First-principles data

According to DFT-PBEsol, a Mg substitutional on Cd in ordered Zn0.5Cd0.5O (P-4m2) (1/8 substitution) has a substitution energy E_sub of -3.4 eV. At the DFT-r2SCAN level, Au substituting for Ni in PdNi (P-6m2) (1 in 18) (remark: doubtful: it includes the strain energy of another functional's geometry) shows a substitution energy E_sub of -0.5 eV. At the vdW-DF-cx level, a F substitutional on S (next to 6 Pb) in Pb2SnS2Te (P3m1) (1/8 substitution) (remark: doubtful: it includes the strain energy of another functional's geometry) shows a substitution energy E_sub of -1.5 eV. According to MACE-MPA-0 (machine-learned potential), a Mo substitutional on Hf in rock-salt HfN (1/16 substitution) has a substitution energy E_sub of 2.8 eV. At the DFT-r2SCAN level, an In substitutional on Zn in ZnGa2O4 (I4_1/amd) (1/4 substitution) (remark: doubtful: it includes the strain energy of another functional's geometry) shows a substitution energy E_sub of 1.8 eV. At the DFT-PBE level, a Mg substitutional on Na (site 1 of 2) in Na3Ag2Cl5 (C2/m) (1/9 substitution) (remark: doubtful) shows a substitution energy E_sub of 1.4 eV. According to DFT-PBEsol, a Na substitutional on Ca in CaPd5 (P6/mmm) (+1.6% (0001) epitaxial strain, dopant fraction 1/6) has a substitution energy E_sub of 2.4 eV. At the DFT-PBE level, a Ge substitutional on As in InAs (1/16 substitution) shows a substitution energy E_sub of 1.1 eV. At the DFT-PBEsol level, an Ag substitutional on Cr in a sheet of CrSiTe3 (1/6 substitution) (remark: doubtful) shows a substitution energy E_sub of 0.9 eV. According to DFT-PBEsol, a Ru substitutional on Os in Cr3Si-type Mo3Os (1/8 substitution) has a substitution energy E_sub of 0.1 eV. At the DFT (LDA) level, an Al substitutional on Cu in SnCuO2 (P4mm) (1/8 substitution) (remark: doubtful: it includes the strain energy of another functional's geometry) shows a substitution energy E_sub of -4.4 eV. At the rVV10 level, a Se substitutional on I (3-fold site) in ordered Zr0.5Ti0.5NI (Pmm2) (1/8 substitution) (remark: doubtful: it includes the strain energy of another functional's geometry) shows a substitution energy E_sub of 1.6 eV. At the DFT-PBEsol level, a Ge substitutional on Al in Nb2AlC MAX phase (1/8 substitution) (remark: doubtful: it includes the strain energy of another functional's geometry) shows a substitution energy E_sub of -0.1 eV. At the DFT-PBE level, a Nb substitutional on W in ordered W0.5Mo0.5Si2 (P4/mmm) (1/4 substitution) shows a substitution energy E_sub of -0.4 eV. According to DFT (LDA), a W substitutional on Ti in rock-salt TiC (1/16 substitution) (remark: doubtful: it includes the strain energy of another functional's geometry) has a substitution energy E_sub of 0.9 eV. At the DFT-r2SCAN level, a B substitutional on Be in BeTeO4 (I-4) (1/5 substitution) shows a substitution energy E_sub of 1.7 eV. According to DFT-PBE, a Pb substitutional on Zr (next to 6 N) in HfZr2CN2 (P3m1) (1/8 substitution) (remark: doubtful: it includes the strain energy of another functional's geometry) has a substitution energy E_sub of 6.6 eV. At the LAK level, a Cl substitutional on O (3-fold site) in SrSnO3 (Imma) (1/24 substitution) (remark: doubtful: it includes the strain energy of another functional's geometry) shows a substitution energy E_sub of 4.0 eV. At the DFT-PBEsol level, a S substitutional on P in Ga2Al2N3P (P3m1) (1/4 substitution) shows a substitution energy E_sub of -0.3 eV. At the PET-OMAD-S (machine-learned potential) level, Ga substituting for Sn in SnSi3 (P21/m) (1 in 8) shows a substitution energy E_sub of -0.5 eV. At the LAK level, a vanadium substitutional on Ti in ordered Hf0.75Ti0.25N (Pm-3m) (1/4 substitution) (remark: doubtful: it includes the strain energy of another functional's geometry) shows a substitution energy E_sub of 1.5 eV. According to PET-OMat-S (machine-learned potential), a Si substitutional on Ga (site 2 of 2) in ordered In0.375Ga0.25Al0.375N (P3m1) (1/6 substitution) has a substitution energy E_sub of -0.8 eV. At the PET-OMat-S+D3(BJ) (machine-learned potential) level, a Mg substitutional on La in AuLaO2 (P6_3/mmc) (1/8 substitution) shows a substitution energy E_sub of 4.3 eV. According to DFT-PBEsol, an In substitutional on Sn in rutile SnO2 (P4_2/mnm) (1/8 substitution) (remark: doubtful: it includes the strain energy of another functional's geometry) has a substitution energy E_sub of 2.5 eV. At the PBE+D3(BJ) level, Y substituting for Hf in HfPtSe3Te (P3m1) (1 in 4) shows a substitution energy E_sub of -1.0 eV. According to PET-OMat-S+D3(BJ) (machine-learned potential), a Mg substitutional on Li in ferroelectric LiTaO3 (R3c) (1/8 substitution) has a substitution energy E_sub of -0.7 eV. According to DFT-PBEsol, a N substitutional on C in Zr4Al2CS (P-3m1) (1/4 substitution) has a substitution energy E_sub of -2.3 eV. At the r2SCAN+SOC level, a Ta substitutional on Nb in Zr2NbC2N (P-3m1) (1/4 substitution) shows a substitution energy E_sub of -0.1 eV. According to DFT (LDA), Ga substituting for Al in zinc-blende AlP (F-43m) (1 in 16) (remark: doubtful: it includes the strain energy of another functional's geometry) has a substitution energy E_sub of 0.5 eV. According to PBE+D3(BJ), a Cl substitutional on S (next to 3 Re) in SnReS4 (P-6m2) (1/16 substitution) has a substitution energy E_sub of 1.2 eV. At the SevenNet-0 (machine-learned potential) level, Sb substituting for Ge (site 1 of 2) in 4H-Ge (P63/mmc) (1 in 32) shows a substitution energy E_sub of 0.3 eV. At the optB88-vdW level, As substituting for Ge in wurtzite SiGe (P63mc) (1 in 18) (remark: doubtful: it includes the strain energy of another functional's geometry) shows a substitution energy E_sub of 0.6 eV.